amorphous multicomponent oxide with In, Ga and Zn cations in a mole ratio of 1:1:4, O atom (bonded to 1 In, 1 Ga and 1 Zn; 2.79 Å from the defect) at an O vacancy holding one H (charge +1; as H on metal; the missing O was bonded to 1 Ga and 2 Zn; nearest metals Zn at 1.9 Å, Ga at 1.9 Å, Zn at 2.3 Å, Zn at 3.5 Å and In at 3.6 Å) | r2SCAN (remark: not checked against measurements; a learned potential made the glass; without the cell's charged background, about 0.2 eV higher per unit of positive charge; with the core hole its sign may differ) | O 1s XPS binding energy shift (initial-state approximation) referenced to the mean of all O sites in the defect-free film -0.19 eV | initial-state contribution to the O 1s binding energy shift, referenced to the same atom with no defect present 0.18 eV
low-density a-InGaZnO$_4$ (ρ = 4.75 g/cm³), O atom (bonded to 1 In and 2 Ga; 3.91 Å from the defect) at an O vacancy holding one H (charge +1; as H on metal; the missing O was bonded to 2 In and 1 Ga; nearest metals Ga at 1.7 Å, In at 2.1 Å, Zn at 3.3 Å, In at 3.4 Å and In at 3.6 Å) | r2SCAN (remark: not checked against measurements; a learned potential made the glass; includes a lasting rearrangement of the glass; without the cell's charged background, about 0.2 eV higher per unit of positive charge; with the core hole its sign may differ) | O 1s XPS binding energy shift (initial-state approximation) referenced to the mean of all O sites in the defect-free film -0.33 eV | initial-state contribution to the O 1s binding energy shift, referenced to the same atom with no defect present -0.30 eV
amorphous multicomponent oxide with In, Ga and Zn cations in a mole ratio of 1:4:1, O atom (bonded to 3 Ga; 2.92 Å from the defect) at interstitial H (charge +1; as a hydroxyl; nearest metals Ga at 2.5 Å, Ga at 2.5 Å, Ga at 2.7 Å, Ga at 2.7 Å and Ga at 2.8 Å) | r2SCAN (remark: not checked against measurements; a learned potential made the glass; without the cell's charged background, about 0.2 eV higher per unit of positive charge; with the core hole its sign may differ) | O 1s XPS binding energy shift (initial-state approximation) referenced to the mean of all O sites in the defect-free film 0.26 eV | initial-state contribution to the O 1s binding energy shift, referenced to the same atom with no defect present 0.61 eV
amorphous In-Ga-Zn oxide (In:Ga:Zn = 10:1:1), O atom (bonded to 3 In and 1 Ga; 3.49 Å from the defect) at an O vacancy holding one H (charge -1; as H on metal; the missing O was bonded to 4 In; nearest metals In at 2.2 Å, In at 2.4 Å, In at 2.5 Å, In at 2.6 Å and In at 2.6 Å) | r2SCAN (remark: not checked against measurements; a learned potential made the glass; it may ionize in a larger cell; metals trap two of the electrons, and in HSE06 such forms are almost never as stable as charge +1; without the cell's charged background, about 0.2 eV higher per unit of positive charge; with the core hole its sign may differ) | O 1s XPS binding energy shift (initial-state approximation) referenced to the mean of all O sites in the defect-free film -0.27 eV | initial-state contribution to the O 1s binding energy shift, referenced to the same atom with no defect present -0.06 eV
amorphous multicomponent oxide with In, Ga and Zn cations in a mole ratio of 3:1:2, O atom (bonded to 3 In and 1 Zn; 3.09 Å from the defect) at interstitial H (charge -1; as H on metal; nearest metals Ga at 1.6 Å, In at 2.2 Å, Zn at 3.2 Å, Zn at 3.3 Å and Zn at 3.3 Å) | r2SCAN (remark: not checked against measurements; a learned potential made the glass; usually not the lowest form at this charge; without the cell's charged background, about 0.2 eV higher per unit of positive charge; with the core hole its sign may differ) | O 1s XPS binding energy shift (initial-state approximation) referenced to the mean of all O sites in the defect-free film 0.08 eV | initial-state contribution to the O 1s binding energy shift, referenced to the same atom with no defect present 0.30 eV
a-GaZnO (Ga:Zn = 2:1), O atom (bonded to 2 Ga and 1 Zn; 1.61 Å from the defect) at interstitial H (charge -1; as a hydroxyl; nearest metals Ga at 2.4 Å, Ga at 2.4 Å, Ga at 2.5 Å, Ga at 2.5 Å and Ga at 2.6 Å) | r2SCAN (remark: not checked against measurements; a learned potential made the glass; metals trap two of the electrons, and in HSE06 such forms are almost never as stable as charge +1; without the cell's charged background, about 0.2 eV higher per unit of positive charge; with the core hole its sign may differ) | O 1s XPS binding energy shift (initial-state approximation) referenced to the mean of all O sites in the defect-free film 0.51 eV | initial-state contribution to the O 1s binding energy shift, referenced to the same atom with no defect present 0.46 eV
a-GaZnO (Ga:Zn = 5:1), O atom (bonded to 3 Ga; to 4 Ga without the defect; 3.02 Å from the defect) at an O vacancy (charge +2; the missing O was bonded to 3 Ga; nearest metals Ga at 2.3 Å, Ga at 2.3 Å, Ga at 2.6 Å, Ga at 2.8 Å and Ga at 3.5 Å) | r2SCAN (remark: not checked against measurements; a learned potential made the glass; without the cell's charged background, about 0.2 eV higher per unit of positive charge; with the core hole its sign may differ) | O 1s XPS binding energy shift (initial-state approximation) referenced to the mean of all O sites in the defect-free film -0.08 eV | initial-state contribution to the O 1s binding energy shift, referenced to the same atom with no defect present 0.04 eV
a-InZnO (In:Zn = 1:5), O atom (bonded to 4 Zn; 2.89 Å from the defect) at an O vacancy (charge +2; the missing O was bonded to 2 In and 2 Zn; nearest metals In at 1.8 Å, Zn at 2.2 Å, Zn at 2.5 Å, In at 2.9 Å and Zn at 3.2 Å) | r2SCAN (remark: not checked against measurements; a learned potential made the glass; without the cell's charged background, about 0.2 eV higher per unit of positive charge; with the core hole its sign may differ) | O 1s XPS binding energy shift (initial-state approximation) referenced to the mean of all O sites in the defect-free film 0.35 eV | initial-state contribution to the O 1s binding energy shift, referenced to the same atom with no defect present 0.25 eV
a-InGaO (In:Ga = 3:1), O atom (bonded to 2 In and 1 Ga; 3.46 Å from the defect) at interstitial H (charge -1; as H on metal; nearest metals In at 1.8 Å, In at 2.0 Å, Ga at 3.3 Å, Ga at 3.4 Å and Ga at 3.5 Å) | r2SCAN (remark: not checked against measurements; a learned potential made the glass; usually not the lowest form at this charge; includes a lasting rearrangement of the glass; without the cell's charged background, about 0.2 eV higher per unit of positive charge; with the core hole its sign may differ) | O 1s XPS binding energy shift (initial-state approximation) referenced to the mean of all O sites in the defect-free film -0.14 eV | initial-state contribution to the O 1s binding energy shift, referenced to the same atom with no defect present 0.18 eV
amorphous In-Ga oxide (In:Ga = 1:1), O atom (bonded to 3 In and 1 Ga; 3.12 Å from the defect) at interstitial H (charge -1; as a hydroxyl; nearest metals In at 2.4 Å, In at 2.5 Å, Ga at 2.8 Å, In at 2.9 Å and In at 3.0 Å) | r2SCAN (remark: not checked against measurements; a learned potential made the glass; it may ionize in a larger cell; metals trap two of the electrons, and in HSE06 such forms are almost never as stable as charge +1; includes a lasting rearrangement of the glass; without the cell's charged background, about 0.2 eV higher per unit of positive charge; with the core hole its sign may differ) | O 1s XPS binding energy shift (initial-state approximation) referenced to the mean of all O sites in the defect-free film 0.52 eV | initial-state contribution to the O 1s binding energy shift, referenced to the same atom with no defect present -0.28 eV
amorphous multicomponent oxide with In, Ga and Zn cations in a mole ratio of 4:2:3, O atom (bonded to 3 In and 1 Zn; 2.80 Å from the defect) at an O vacancy holding one H (charge +1; as H on metal; the missing O was bonded to 1 In, 1 Ga and 1 Zn; nearest metals Ga at 1.9 Å, Zn at 2.3 Å, In at 2.6 Å, Zn at 3.0 Å and In at 3.5 Å) | r2SCAN (remark: not checked against measurements; a learned potential made the glass; without the cell's charged background, about 0.2 eV higher per unit of positive charge; with the core hole its sign may differ) | O 1s XPS binding energy shift (initial-state approximation) referenced to the mean of all O sites in the defect-free film 0.53 eV | initial-state contribution to the O 1s binding energy shift, referenced to the same atom with no defect present 0.11 eV
amorphous multicomponent oxide with In, Ga and Zn cations in a mole ratio of 2:1:1, O atom (bonded to 2 In and 1 Ga; 3.18 Å from the defect) at an O vacancy (charge +2; the missing O was bonded to 1 In, 1 Ga and 1 Zn; nearest metals Ga at 2.1 Å, Zn at 2.1 Å, In at 2.3 Å, In at 3.7 Å and In at 3.8 Å) | r2SCAN (remark: not checked against measurements; a learned potential made the glass; without the cell's charged background, about 0.2 eV higher per unit of positive charge; with the core hole its sign may differ) | O 1s XPS binding energy shift (initial-state approximation) referenced to the mean of all O sites in the defect-free film 0.18 eV | initial-state contribution to the O 1s binding energy shift, referenced to the same atom with no defect present 0.41 eV
amorphous multicomponent oxide with In, Ga and Zn cations in a mole ratio of 5:1:6, O atom (bonded to 1 In, 1 Ga and 1 Zn; 3.04 Å from the defect) at interstitial H (charge +1; as a hydroxyl; nearest metals Zn at 2.6 Å, In at 2.7 Å, In at 2.7 Å, In at 2.9 Å and Zn at 2.9 Å) | r2SCAN (remark: not checked against measurements; a learned potential made the glass; without the cell's charged background, about 0.2 eV higher per unit of positive charge; with the core hole its sign may differ) | O 1s XPS binding energy shift (initial-state approximation) referenced to the mean of all O sites in the defect-free film -0.16 eV | initial-state contribution to the O 1s binding energy shift, referenced to the same atom with no defect present -0.01 eV
amorphous multicomponent oxide with In, Ga and Zn cations in a mole ratio of 3:1:1, O atom (bonded to 1 In and 2 Ga; 3.01 Å from the defect) at interstitial H (charge +1; as a hydroxyl; nearest metals Ga at 2.4 Å, Zn at 2.7 Å, Zn at 2.8 Å, Zn at 2.9 Å and Ga at 3.0 Å) | r2SCAN (remark: not checked against measurements; a learned potential made the glass; without the cell's charged background, about 0.2 eV higher per unit of positive charge; with the core hole its sign may differ) | O 1s XPS binding energy shift (initial-state approximation) referenced to the mean of all O sites in the defect-free film 0.57 eV | initial-state contribution to the O 1s binding energy shift, referenced to the same atom with no defect present 0.13 eV
amorphous multicomponent oxide with In, Ga and Zn cations in a mole ratio of 3:2:1, O atom (of a hydroxyl; neighbours Ga at 2.15 Å (which has 6 O), In at 2.26 Å (5 O), In at 2.40 Å (5 O); H at 0.998 Å; 1.0 Å from the defect) at interstitial H (charge -1; as a hydroxyl; nearest metals Ga at 2.4 Å, Zn at 2.6 Å, In at 2.7 Å, Ga at 2.8 Å and In at 2.9 Å) | r2SCAN (remark: not checked against measurements; a learned potential made the glass; it may ionize in a larger cell; metals trap two of the electrons, and in HSE06 such forms are almost never as stable as charge +1; without the cell's charged background, about 0.2 eV higher per unit of positive charge; with the core hole its sign may differ) | O 1s XPS binding energy shift (initial-state approximation) referenced to the mean of all O sites in the defect-free film 0.58 eV | initial-state contribution to the O 1s binding energy shift, referenced to the same atom with no defect present 0.96 eV
a-InZnO (In:Zn = 1:2), O atom (bonded to 3 In and 1 Zn; 3.71 Å from the defect) at an O vacancy (charge +2; the missing O was bonded to 4 In; nearest metals In at 2.4 Å, In at 2.4 Å, In at 2.5 Å, In at 2.7 Å and Zn at 3.0 Å) | r2SCAN (remark: not checked against measurements; a learned potential made the glass; the structure isn't a minimum in HSE06; without the cell's charged background, about 0.2 eV higher per unit of positive charge; with the core hole its sign may differ) | O 1s XPS binding energy shift (initial-state approximation) referenced to the mean of all O sites in the defect-free film 0.01 eV | initial-state contribution to the O 1s binding energy shift, referenced to the same atom with no defect present -0.01 eV